Computed values

[r2SCAN+rVV10] rhombohedral PbSn₆GeS₈ [R3, no. 146]: K0 = 24 GPa